{"formula": "ordered GaAs0.8Sb0.2", "sg": "#44", "case": "constrained to the Al5As4Sb lattice", "xc": "GFN1-xTB (tight binding)", "lowest optical phonon frequency at Γ (imaginary shown as negative) [cm⁻¹]": -30.63}
{"formula": "Mg2SbH", "sg": "P4/nmm", "xc": "PET-MAD-S 1.6 (machine-learned potential)", "lowest optical phonon frequency at Γ (imaginary shown as negative) [cm⁻¹]": -188.3}
{"formula": "C4 Nb1 Si2 Ta1", "sg": "#156", "case": "uniaxially strained by -2.4% along [11-20]", "xc": "DFT-PBEsol", "lowest optical phonon frequency at Γ (imaginary shown as negative) [cm⁻¹]": 70.28}
{"formula": "Be1 S5 Zn4", "sg": "#119", "case": "ε_biax = -1.2% in the (001) plane", "xc": "DFT (r2SCAN)", "lowest optical phonon frequency at Γ (imaginary shown as negative) [cm⁻¹]": 72.15, "one-third of the trace of the high-frequency dielectric tensor": 5.353, "n_avg (long-wavelength limit, mean over directions)": 2.314, "birefringence (ne − no)": 0.034}
{"formula": "Cu1 Li5", "sg": "#123", "case": "constrained to the Ag5Cu lattice", "xc": "DFT (r2SCAN)", "lowest optical phonon frequency at Γ (imaginary shown as negative) [cm⁻¹]": 83.79}
{"formula": "Ni1 Si1 Sr1", "sg": "#129", "xc": "hybrid DFT (HSE06)", "lowest optical phonon frequency at Γ (imaginary shown as negative) [cm⁻¹]": 67.58}
{"formula": "Al1 Au1 Sc1 Zn1", "sg": "#216", "xc": "DFT (r2SCAN)", "lowest optical phonon frequency at Γ (imaginary shown as negative) [cm⁻¹]": 104.1}
{"formula": "SnSbAsO6", "sg": "P312", "xc": "hybrid DFT (HSE06)", "lowest optical phonon frequency at Γ (imaginary shown as negative) [cm⁻¹]": 37.20}
{"formula": "GeSi2", "sg": "Imma", "case": "+1% uniaxial strain along [010]", "xc": "DFT-PBEsol", "lowest optical phonon frequency at Γ (imaginary shown as negative) [cm⁻¹]": 97.98, "isotropic average of the lattice thermal conductivity tensor at 300 K [W/m-K]": 46.02, "lattice thermal conductivity (κxx + κyy + κzz)/3 at 300 K with one isotope per element [W/m-K]": 51.03}
{"formula": "O3 W1", "sg": "#204", "xc": "PET-OMAD-S (machine-learned potential)", "lowest optical phonon frequency at Γ (imaginary shown as negative) [cm⁻¹]": -181.7}
{"formula": "Sc2CF2 MXene", "sg": "#164", "case": "constrained to the In2CF2 lattice", "xc": "DFT (r2SCAN)", "lowest optical phonon frequency at Γ (imaginary shown as negative) [cm⁻¹]": 160.4}
{"formula": "Al3 Co4 Ge1", "sg": "#123", "case": "ε_biax = -1% in the (001) plane", "xc": "MACE-MPA-0 (machine-learned potential)", "lowest optical phonon frequency at Γ (imaginary shown as negative) [cm⁻¹]": 111.7}
{"formula": "C1 S1 Sc2", "sg": "#160", "case": "under biaxial strain of +2% in the (0001) plane, other dimensions fixed", "xc": "SevenNet-0 (machine-learned potential)", "lowest optical phonon frequency at Γ (imaginary shown as negative) [cm⁻¹]": 165.7}
{"formula": "Al1 Cu2 In1 S1 Se3", "sg": "#1", "xc": "DFT-PBEsol", "lowest optical phonon frequency at Γ (imaginary shown as negative) [cm⁻¹]": 59.73}
{"formula": "dhcp Pd", "sg": "#194", "case": "uniaxially strained by -0.8% along [11-20]", "xc": "MACE-MPA-0 (machine-learned potential)", "lowest optical phonon frequency at Γ (imaginary shown as negative) [cm⁻¹]": 54.26}
{"formula": "Ba3 O9 Sr1 Ta2", "sg": "#164", "case": "ε_biax = +2% in the (0001) plane", "xc": "DFT (r2SCAN)", "lowest optical phonon frequency at Γ (imaginary shown as negative) [cm⁻¹]": -82.78, "one-third of the trace of the high-frequency dielectric tensor": 4.114, "n_avg (long-wavelength limit, mean over directions)": 2.028, "birefringence (ne − no)": -0.054}
{"formula": "Bi2 Mg6 N1", "sg": "#225", "xc": "DFT (r2SCAN)", "lowest optical phonon frequency at Γ (imaginary shown as negative) [cm⁻¹]": 69.88}
{"formula": "Y2AgAuTe", "sg": "P-6m2", "case": "at 6 GPa", "xc": "HISS", "lowest optical phonon frequency at Γ (imaginary shown as negative) [cm⁻¹]": 63.03}
{"formula": "Al4 Au1 Pd1 Y2", "sg": "#38", "xc": "DFT-PBEsol", "lowest optical phonon frequency at Γ (imaginary shown as negative) [cm⁻¹]": 94.05, "λe-ph": 0.238, "electron mean free path λ (300 K) [nm]": 12.61}
{"formula": "Co2 La1 Mn2 P4 Y1", "sg": "#21", "xc": "DFT-PBEsol", "lowest optical phonon frequency at Γ (imaginary shown as negative) [cm⁻¹]": 125.0}
{"formula": "Au4 Pd1 Sn1", "sg": "#12", "case": "ε_biax = +0.75% in the (010) plane", "xc": "SevenNet-l3i5 (machine-learned potential)", "lowest optical phonon frequency at Γ (imaginary shown as negative) [cm⁻¹]": 36.79}
{"formula": "Ag2 In2 Se5 Te1 Zn2", "sg": "#1", "xc": "DFT (r2SCAN)", "lowest optical phonon frequency at Γ (imaginary shown as negative) [cm⁻¹]": 32.31}
{"formula": "Cd2 S1 Te2 Zn1", "sg": "#44", "xc": "DFT (r2SCAN)", "lowest optical phonon frequency at Γ (imaginary shown as negative) [cm⁻¹]": 33.63, "isotropic average of the lattice thermal conductivity tensor at 300 K [W/m-K]": 3.664, "lattice thermal conductivity (κxx + κyy + κzz)/3 at 300 K with one isotope per element [W/m-K]": 3.724}
{"formula": "Co1 Hf5", "sg": "#123", "xc": "HISS", "lowest optical phonon frequency at Γ (imaginary shown as negative) [cm⁻¹]": 56.74}